Q: What does TASK give for Sm substituting for Ce in CeMnNi4 (F-43m) (1 in 4)?
A: The density of states within about 0.4 eV of the Fermi level is 0.888 states/eV per atom and the largest spin moment on one atom is 5.249 μB.

Q: What does DFT (PBEsol) give for AuLaO (R3̄m, no. 166)?
A: The calculated smallest direct gap is 1.364 eV.

Task: estimate the HSE06 hybrid DFT result for the (110) surface of Ru4Ir4Co (I4/mmm) (11.3 Å film).
Answer: work function 5.41 eV

Task: estimate the DFT-LDA result for a neutral Si vacancy (site 1 of 4) in SnSi2 (P2/m) (24-atom cell, Sn-rich) (remark: doubtful: it includes the strain energy of another functional's geometry).
Answer: formation energy 1.79 eV

Q: What does DFT (PBEsol) give for Au₂PdSn₄ (P1̄, no. 2)?
A: The lattice constant a is 4.175 Å, the lattice constant b is 6.761 Å, the lattice constant c is 6.840 Å, the density is 10.26 g/cm³, the mean distance to the nearest neighbour is 2.717 Å and the mean distance from Sn to its 5 nearest neighbours is 2.793 Å.

Q: What does r2SCAN meta-GGA give for GeSnTe₃(010) surface (Ima2, no. 46) (film thickness 6.3 Å)?
A: The calculated band gap is 0.00 eV.

Task: estimate the r2SCAN meta-GGA result for Bi substituting for Hf (3-fold site) in Hf8C4N (R-3m) (1 in 16).
Answer: density of states within about 0.4 eV of the Fermi level 0.390 states/eV per atom

Task: estimate the optB88-vdW result for Pt₃Se₈Sn (P3̄m1, no. 164).
Answer: density of states within about 0.4 eV of the Fermi level 0.175 states/eV per atom

Q: What does r2SCAN meta-GGA give for a (112̄0) slab of NiF₃ (nickel trifluoride) (~10 Å thick, outermost F replaced by H)?
A: The calculated band gap is 0.00 eV.

Q: What does PET-MAD-S 1.6 (machine-learned potential) give for K₂PRb(110) surface (Fm3̄m, no. 225) (film thickness 11.2 Å)?
A: The surface energy is 0.28 J/m2.

Q: What does HSE06 hybrid DFT give for a neutral Mo-on-Rh antisite (site 2 of 3) in CoMo₂Rh₅ (Amm2, no. 38) (supercell size: 32 atoms)?
A: The density of states within about 0.4 eV of the Fermi level is 0.443 states/eV per atom, the spin polarisation near the Fermi level is 6.71 %, the net spin moment of the cell is 8.171 μB and the largest spin moment on one atom is 2.242 μB.

Task: estimate the MS1 result for the (110) surface of MgCN2 (I-42d) (15.8 Å film) (remark: doubtful: the cells may differ in a second way, such as a distortion that only some of them made, so their differences needn't come from the stated change).
Answer: ionization energy 6.43 eV

Task: estimate the DFT (PBEsol) result for Al₁₂GaZn₃ (P4/mmm, no. 123).
Answer: density of states within about 0.4 eV of the Fermi level 0.395 states/eV per atom

Task: estimate the DFT (PBEsol) result for Ag substituting for Pt in PtPdSn4 (P4/mmm) (1 in 4).
Answer: density of states within about 0.4 eV of the Fermi level 0.395 states/eV per atom

Task: estimate the TM result for BaSr3Au2O (Immm) (remark: doubtful: it includes the strain energy of another functional's geometry).
Answer: energy of mixing from Ba4Au2O and Sr4Au2O in the I4/mmm structure 40.71 meV/atom

Task: estimate the HSE06 hybrid DFT result for a neutral vacant Te site (site 2 of 6) in BiGaGe₃Te₆ (Cm, no. 8) (relative to the pure elements, supercell of 33 atoms) (remark: doubtful: it includes the strain energy of another functional's geometry).
Answer: formation energy 0.90 eV

Task: estimate the DFT (PBEsol) result for Fe₄GaZn(110) surface (C2/m, no. 12) (film thickness 10.5 Å).
Answer: work function 4.10 eV

Q: What does r2SCAN meta-GGA give for ordered SrSe₀.₇₅Te₀.₂₅ (I4/mmm, no. 139)?
A: The bulk modulus is 42 GPa.

Q: What does PET-MAD-S 1.6 (machine-learned potential) give for AgBHg₂Se₄ (I4̄, no. 82)?
A: The formation energy is -0.18 eV/atom.

Task: estimate the DFT (PBEsol) result for AgMgY₂(110) surface (P4/mmm, no. 123) (film thickness 5.2 Å).
Answer: surface energy 1.09 J/m2

Q: What does rVV10 give for PbTiO₃ (PTO) (P2₁/m, no. 11) (remark: doubtful)?
A: The mean electron effective mass is 1.10 m_e.

Task: estimate the r2SCAN meta-GGA result for Bi₂HgSn₂ (P1̄, no. 2) (remark: doubtful: it includes the strain energy of another functional's geometry).
Answer: formation energy 0.13 eV/atom

Task: estimate the r2SCAN meta-GGA result for Li substituting for Nb in wolframite-type ScNbO4 (P2/c) (1 in 4).
Answer: net spin moment of the cell 4 μB and largest spin moment on one atom 0.725 μB

Q: What does N12 give for Hf4AuGeN2 (P-6m2) (remark: doubtful: it includes the strain energy of another functional's geometry)?
A: The formation energy is -1.11 eV/atom.